First-principles data

* MgZr2TaN4 in #10: DFT (r2SCAN) resistivity times mean free path along worst axis 13.3 ×10⁻¹⁶ Ω m²
* Ni4GaAl in #12: DFT (r2SCAN) resistivity times mean free path along worst axis 10.3 ×10⁻¹⁶ Ω m²
* CaRhIn5 in P4/mmm: DFT (r2SCAN) resistivity times mean free path along worst axis 20.1 ×10⁻¹⁶ Ω m²
* CrCo2Ir in #63: DFT (r2SCAN) resistivity times mean free path along worst axis 14.4 ×10⁻¹⁶ Ω m², spin polarisation of current -11 %
* Ti10Sb7 in #162: DFT (r2SCAN) resistivity times mean free path along worst axis 29.5 ×10⁻¹⁶ Ω m²
* TiTaPdAu in #99: DFT (r2SCAN) resistivity times mean free path along worst axis 26.4 ×10⁻¹⁶ Ω m²
* La2Au3Ge5 in #72: DFT (r2SCAN) resistivity times mean free path along worst axis 46.6 ×10⁻¹⁶ Ω m²
* AgAu5Si in #123: DFT (r2SCAN) resistivity times mean free path along worst axis 11.2 ×10⁻¹⁶ Ω m²
* LiAuSn in #194: DFT (r2SCAN) resistivity times mean free path along worst axis 16.2 ×10⁻¹⁶ Ω m²
* Hf2Co2In in Immm: DFT (r2SCAN) resistivity times mean free path along worst axis 23.3 ×10⁻¹⁶ Ω m², spin polarisation of current 38 %
* V2W3Al in #12: DFT (r2SCAN) resistivity times mean free path along worst axis 22.6 ×10⁻¹⁶ Ω m²
* La2Y in #166: DFT (r2SCAN) resistivity times mean free path along worst axis 18.7 ×10⁻¹⁶ Ω m², spin polarisation of current 20 %
* CaNi2Sn2 in C2/m: DFT (r2SCAN) resistivity times mean free path along worst axis 17.1 ×10⁻¹⁶ Ω m²
* Ca3ZnAl3 in #12: DFT (r2SCAN) resistivity times mean free path along worst axis 35.3 ×10⁻¹⁶ Ω m²
* PtCu9Au2 in #123: DFT (r2SCAN) resistivity times mean free path along worst axis 13.8 ×10⁻¹⁶ Ω m²
* Sr2Co2P2N in #12: DFT (r2SCAN) resistivity times mean free path along worst axis 224 ×10⁻¹⁶ Ω m²
* TiW7 in #166: DFT (r2SCAN) resistivity times mean free path along worst axis 13.8 ×10⁻¹⁶ Ω m²
* BaSrPt2 in #187: DFT (r2SCAN) resistivity times mean free path along worst axis 108 ×10⁻¹⁶ Ω m²
* NiCo3Se8 in #12: r2SCAN+rVV10 resistivity times mean free path along worst axis 27.3 ×10⁻¹⁶ Ω m²
* Ca2Ni2GaC in #71: DFT (r2SCAN) resistivity times mean free path along worst axis 57.4 ×10⁻¹⁶ Ω m²
* Pr4Mg7Ge6 in #12: DFT (r2SCAN) resistivity times mean free path along worst axis 57.4 ×10⁻¹⁶ Ω m²
* Sc2Ir5P2 in #123: DFT (r2SCAN) resistivity times mean free path along worst axis 29.5 ×10⁻¹⁶ Ω m²
* La5ZnGa4 in #123: DFT (r2SCAN) resistivity times mean free path along worst axis 28.2 ×10⁻¹⁶ Ω m²
* Ba2Mg3In5 in #72: DFT (r2SCAN) resistivity times mean free path along worst axis 32.7 ×10⁻¹⁶ Ω m²